r2SCAN, against HSE06's band edges predicts that interstitial H in ScSe2 (space group C2/m) has a formation energy of H_i⁺ at the VBM of 0.84 eV. r2SCAN+rVV10, against HSE06's band edges predicts that H_i in monoclinic ordered Bi2Se0.5S2.5 (space group No. 12) has a formation energy of H_i⁺ at the VBM of -0.40 eV. r2SCAN+rVV10, against HSE06's band edges gives H_i in tetragonal SnPbTe2 (space group No. 123) a formation energy of H_i⁺ at the VBM of 1.62 eV. r2SCAN, against HSE06's band edges gives interstitial H in wurtzite CdSe (space group P63mc) a formation energy of H_i⁺ at the VBM of 0.65 eV. r2SCAN, against HSE06's band edges gives H_i in CoSb2-type iridium pernitride a formation energy of H_i⁺ at the VBM of 1.76 eV. r2SCAN+rVV10, against HSE06's band edges predicts that H_i in tetragonal ordered InAs0.5P0.5 (space group No. 115) has a formation energy of H_i⁺ at the VBM of 0.92 eV. r2SCAN+rVV10, against HSE06's band edges gives H_i in monoclinic ZnHg2Se3 (space group No. 9) a formation energy of H_i⁺ at the VBM of 0.66 eV. r2SCAN+rVV10, against HSE06's band edges gives H_i in luzonite-type In0.75Ga0.25As (space group No. 215) a formation energy of H_i⁺ at the VBM of 1.27 eV. r2SCAN, against HSE06's band edges predicts that H_i in tetragonal SnHgCu2S4 (space group No. 121) has a formation energy of H_i⁺ at the VBM of 0.80 eV. r2SCAN, against HSE06's band edges predicts that interstitial H in Ca6Sn2O (space group Fm-3m) has a formation energy of H_i⁺ at the VBM of -0.70 eV. r2SCAN+rVV10, against HSE06's band edges gives H_i in monoclinic ordered Sn0.5Ge0.5Te (space group No. 6) a formation energy of H_i⁺ at the VBM of 1.52 eV. the study of a defect (r2SCAN, against HSE06's band edges) predicts that H_i in monoclinic ReK3N3 (space group No. 14) has a formation energy of H_i⁺ at the VBM of 0.10 eV and a mid-gap defect formation energy in the most favourable chemical-potential limit of 1.24 eV.